| Crystal | Case | Theory | Result |
|---|---|---|---|
| third transition state in the aqueous cleavage of the Si-O bond of Si(OH)F2-OH by HF2⁻ | 3 further explicit waters, etchant at 1 mol/L, associative path; at this point: Si-O breaks | B3LYP-D4/C-PCM | Si-O distance (bond to the leaving group) 2.827 Å; magnitude of the imaginary frequency 52 cm-1 |
| first transition state in the aqueous cleavage of the Si-O bond of Si(OH)3-OC2H5 (a cluster model of deposited SiO2) by H3PO4 | 3 further explicit waters, etchant at 1 mol/L, associative path; at this point: Si-O forms and H transfer | B3LYP-D4/C-PCM | Si-O distance (bond to the leaving group) 1.736 Å; magnitude of the imaginary frequency 649 cm-1; Si-O distance (forming bond) 1.883 Å; angle between the forming bond and the bond to the leaving group 86 degrees |
| fifth transition state in the aqueous cleavage of the Si-O bond of SiF2-O in the ring SiF2O(SiH2O) (a cluster model of strained SiO2) by H3PO4 | 3 further explicit waters, etchant at 1 mol/L, associative path; at this point: Si-O breaks | B3LYP-D4/C-PCM | Si-O distance (bond to the leaving group) 2.245 Å; magnitude of the imaginary frequency 143 cm-1 |
| first transition state in the aqueous cleavage of the Si-O bond of Si(OH)3-OSi(CH3)3 (a cluster model of a silylated oxide or low-k film) by HF with H3O⁺ | 3 further explicit waters, etchant at 1 mol/L, its parts already together, associative path; at this point: Si-F forms and 3 H transfers | B3LYP-D4/C-PCM | Si-O distance (bond to the leaving group) 1.611 Å; magnitude of the imaginary frequency 205 cm-1; Si-F distance (forming bond) 2.178 Å; angle between the forming bond and the bond to the leaving group 85 degrees |
| second transition state in the aqueous cleavage of the Si-O bond of Si(NH2)2(OH)-OSiH3 (a cluster model of silicon oxynitride) by HF with H3PO4 | 3 further explicit waters, etchant at 1 mol/L, its parts already together, associative path; at this point: H transfer | B3LYP-D4/C-PCM | Si-O distance (bond to the leaving group) 1.653 Å; magnitude of the imaginary frequency 474 cm-1 |
| first transition state in the aqueous cleavage of the Si-O bond of Si(CH3)2-O in the ring Si(CH3)2O(SiH2O)2 (a cluster model of a low-k organosilicate) by HF2⁻ | 3 further explicit waters, etchant at 1 mol/L, associative path; at this point: Si-F forms | B3LYP-D4/C-PCM | Si-O distance (bond to the leaving group) 1.762 Å; magnitude of the imaginary frequency 119 cm-1; Si-F distance (forming bond) 2.426 Å; angle between the forming bond and the bond to the leaving group 177 degrees |
| third intermediate in the aqueous cleavage of the Si-O bond of Si(NH2)3-OSiH3 (a cluster model of silicon oxynitride) by HF with HCl | 3 further explicit waters, etchant at 1 mol/L, its parts already together, associative path; at this point: adduct | B3LYP-D4/C-PCM | Si-O distance (bond to the leaving group) 1.746 Å; Si-F distance (new bond) 1.724 Å; angle between the new bond and the bond to the leaving group 91 degrees |
| fourth intermediate in the aqueous cleavage of the Si-O bond of SiF3-OSi(OH)3 (a cluster model of SiO2) by OH⁻ | 6 further explicit waters, etchant at 1 mol/L, associative path; at this point: adduct | B3LYP-D4/C-PCM | Si-O distance (bond to the leaving group) 1.756 Å |
| second intermediate in the aqueous cleavage of the Si-O bond of SiF-O at a corner of the prism Si6O9, on the edge between its two triangles, whose other corners bear H (a cluster model of SiO2) by F⁻ | 3 further explicit waters, etchant at 1 mol/L, associative path; at this point: adduct | B3LYP-D4/C-PCM | Si-O distance (bond to the leaving group) 1.727 Å |
| second transition state in the aqueous cleavage of the Si-O bond of Si(OSi(OH)3)2(OH)-OSi(OH)3 (a cluster model of SiO2) by water (helped by H3PO4) | 3 further explicit waters, etchant at 1 mol/L, associative path; at this point: H transfer | B3LYP-D4/C-PCM | Si-O distance (bond to the leaving group) 1.812 Å; magnitude of the imaginary frequency 613 cm-1 |
| transition state of the gas-phase silylation Cu(dmap)2 + Si2H6 → Cu(SiH3)(dmap) + SiH3OCH(CH2N(CH3)2)(CH3) | doublet path; dmap: 1-dimethylamino-2-propoxide | ωB97X-D3(BJ) | Si-O distance (forming bond) 1.85 Å; Si-O Mayer bond order (forming bond) 0.60 |
| the intermediate in the aqueous cleavage of the Si-O bond of SiH(GeH3)2-OH (a cluster model of SiGe) by HF2⁻ | 3 further explicit waters, etchant at 1 mol/L, associative path; at this point: adduct | B3LYP-D4/C-PCM | Si-O distance (bond to the leaving group) 1.886 Å; Si-F distance (new bond) 1.785 Å; angle between the new bond and the bond to the leaving group 176 degrees |
| second transition state in the aqueous cleavage of the Si-O bond of Si(C(CH3)3)(OH)2-OSiH3 (a cluster model of a low-k film or a silane's monolayer) by acid hydrolysis with H3O⁺ | 3 further explicit waters, etchant at 1 mol/L, associative path; at this point: Si-O breaks | B3LYP-D4/C-PCM | Si-O distance (bond to the leaving group) 2.223 Å; magnitude of the imaginary frequency 88 cm-1 |
| second transition state for Si–O bond cleavage in Si(OSiH₃)F₂-OSiH₃ (SiO₂ cluster model) by H₃PO₄ in aqueous solution | 4 further explicit waters, etchant at 1 mol/L, associative path; at this point: H transfer | B3LYP-D4/C-PCM | Si-O distance (bond to the leaving group) 1.816 Å; magnitude of the imaginary frequency 498 cm-1 |
| intermediate IM2 in the Si-O bond-breaking reaction of HF₂⁻(aq) with the SiO₂ model cluster Si(OSiH₃)F₂-OSiH₃ | 1 further explicit water, etchant at 1 mol/L, associative path; at this point: adduct | B3LYP-D4/C-PCM | Si-O distance (bond to the leaving group) 1.755 Å |
| third intermediate in the aqueous cleavage of the Si-O bond of Si(OH)F2-OSi(OH)3 (a cluster model of SiO2) by F⁻ with NH4⁺ | 3 further explicit waters, etchant at 1 mol/L, its parts already together, associative path; at this point: adduct | B3LYP-D4/C-PCM | Si-O distance (bond to the leaving group) 2.011 Å |
| second transition state in the aqueous cleavage of the Si-O bond of SiH(CH3)2-OSiH3 (a cluster model of a silylated oxide or low-k film) by water (helped by H3PO4) | 3 further explicit waters, etchant at 1 mol/L, associative path; at this point: Si-O breaks and H transfer | B3LYP-D4/C-PCM | Si-O distance (bond to the leaving group) 2.306 Å; magnitude of the imaginary frequency 296 cm-1 |
| the second intermediate in the aqueous cleavage of the Si-O bond of Si(OSiH3)2(O⁻)-OSiH3 (a cluster model of SiO2 in an alkali) by acid hydrolysis with H3O⁺ | 3 further explicit waters, etchant at 1 mol/L, associative path; at this point: adduct | B3LYP-D4/C-PCM | Si-O distance (bond to the leaving group) 1.814 Å |
| intermediate in the aqueous cleavage of the Si-O bond of Si(OH)2-O in the ring Si(OH)2O(SiH2O)4 (a cluster model of SiO2) by F⁻ with NH4⁺ | 3 further explicit waters, etchant at 1 mol/L, its parts already together, associative path; at this point: adduct | B3LYP-D4/C-PCM | Si-O distance (bond to the leaving group) 1.764 Å; Si-F distance (new bond) 1.734 Å; angle between the new bond and the bond to the leaving group 178 degrees |
| IM3 of F⁻-mediated Si-O bond scission in the SiF₃-OSiH₃ cluster (SiO₂ model) in aqueous solution | 6 further explicit waters, etchant at 1 mol/L, associative path; at this point: adduct | B3LYP-D4/C-PCM | Si-O distance (bond to the leaving group) 1.751 Å |
| third transition state in the aqueous cleavage of the Si-O bond of Si(NH2)2(OH)-OSiH3 (a cluster model of silicon oxynitride) by water (helped by NH3) | 3 further explicit waters, etchant at 1 mol/L, associative path; at this point: 2 H transfers | B3LYP-D4/C-PCM | Si-O distance (bond to the leaving group) 1.665 Å; magnitude of the imaginary frequency 1066 cm-1 |
| transition state no. 3 in the aqueous reaction of the fluorine anion F⁻ that cleaves the Si-O bond of Si(OH)F₂-OSiH₃, a SiO₂ cluster model | 4 further explicit waters, etchant at 1 mol/L, associative path; at this point: 2 H transfers | B3LYP-D4/C-PCM | Si-O distance (bond to the leaving group) 1.793 Å; magnitude of the imaginary frequency 756 cm-1 |
| the first intermediate in the aqueous cleavage of the Si-O bond of Si(NH2)2(OH)-OSiH3 (a cluster model of silicon oxynitride) by H3PO4 with H3O⁺ | 3 further explicit waters, etchant at 1 mol/L, its parts already together, associative path; at this point: adduct | B3LYP-D4/C-PCM | Si-O distance (bond to the leaving group) 1.648 Å |
| the third intermediate in the aqueous cleavage of the Si-O bond of SiF3-OSiH3 (a cluster model of SiO2) by HF | 6 further explicit waters, etchant at 1 mol/L, associative path; at this point: adduct | B3LYP-D4/C-PCM | Si-O distance (bond to the leaving group) 1.879 Å |
| second transition state in the aqueous cleavage of the Si-O bond of Si(OH)3-OB(OH)3⁻ (a cluster model of borosilicate glass) by F⁻ with NH4⁺ | 3 further explicit waters, etchant at 1 mol/L, its parts already together, associative path; at this point: H transfer | B3LYP-D4/C-PCM | Si-O distance (bond to the leaving group) 1.782 Å; magnitude of the imaginary frequency 734 cm-1 |
| second transition state in the aqueous cleavage of the Si-O bond of Si(OSiH3)(CH3)2-OSiH3 (a cluster model of a low-k organosilicate) by F⁻ | 3 further explicit waters, etchant at 1 mol/L, associative path; at this point: Si-O breaks | B3LYP-D4/C-PCM | Si-O distance (bond to the leaving group) 2.370 Å; magnitude of the imaginary frequency 123 cm-1 |
| first transition state in the aqueous cleavage of the Si-O bond of Si(CH3)F2-OSiH3 (a cluster model of a low-k organosilicate) by acid hydrolysis with H3O⁺ | 3 further explicit waters, etchant at 1 mol/L, associative path; at this point: Si-O forms | B3LYP-D4/C-PCM | Si-O distance (bond to the leaving group) 1.658 Å; magnitude of the imaginary frequency 111 cm-1; Si-O distance (forming bond) 2.340 Å; angle between the forming bond and the bond to the leaving group 86 degrees |
| the first transition state in the aqueous cleavage of the Si-O bond of Si-OH at a corner of the cube Si8O12, whose other corners bear H (a cluster model of SiO2) by H3PO4 | 3 further explicit waters, etchant at 1 mol/L, associative path; at this point: Si-O forms | B3LYP-D4/C-PCM | Si-O distance (bond to the leaving group) 1.656 Å; magnitude of the imaginary frequency 104 cm-1; Si-O distance (forming bond) 2.199 Å; angle between the forming bond and the bond to the leaving group 79 degrees |
| the third transition state in the aqueous cleavage of the Si-O bond of Si(OH)3-OB(OH)2 (a cluster model of borosilicate glass) by two HF | 3 further explicit waters, etchant at 1 mol/L, its parts already together, associative path; at this point: Si-O breaks | B3LYP-D4/C-PCM | Si-O distance (bond to the leaving group) 2.221 Å; magnitude of the imaginary frequency 101 cm-1 |
| second transition state in the aqueous cleavage of the Si-O bond of Si(OSiH3)3-OH (a cluster model of SiO2) by water (helped by ethylenediamine) | 3 further explicit waters, etchant at 1 mol/L, associative path; at this point: H transfer | B3LYP-D4/C-PCM | Si-O distance (bond to the leaving group) 1.668 Å; magnitude of the imaginary frequency 606 cm-1 |
| third intermediate in the aqueous cleavage of the Si-O bond of SiF3-OZr(OH)3 (a cluster model of a silicate of Zr) by HF2⁻ | 3 further explicit waters, etchant at 1 mol/L, associative path; at this point: adduct | B3LYP-D4/C-PCM | Si-O distance (bond to the leaving group) 1.825 Å |
| first transition state in the aqueous cleavage of the Si-O bond of Si(OH)2-O in the ring Si(OH)2O(SiH2O)2 (a cluster model of strained SiO2) by F⁻ with NH4⁺ | 3 further explicit waters, etchant at 1 mol/L, its parts already together, associative path; at this point: Si-F forms | B3LYP-D4/C-PCM | Si-O distance (bond to the leaving group) 1.673 Å; magnitude of the imaginary frequency 154 cm-1; Si-F distance (forming bond) 2.235 Å; angle between the forming bond and the bond to the leaving group 177 degrees |